Calculated properties

1. PtMo, (001)-oriented film, ~10 Å thick ({10-10} of the parent hexagonal lattice), outermost Pt replaced by Ge: optB86b-vdW E_vac − EF 4.77 eV
2. hcp palladium, (10-10) facet, d_slab = 4.7 Å: DFT (PBEsol) E_vac − EF 5.36 eV [observed: Pd (Fm-3m): work function = 5 eV (polycrystal, preferred literature value)]
3. CuNiCo (I4mm), (110) facet, d_slab = 8.8 Å: DFT (PBEsol) E_vac − EF 4.59 eV
4. ZrNbS₂Te₂ (P2/m), free-standing 2D crystal, thickness of 2 layers: DFT (LDA) E_vac − EF 5.08 eV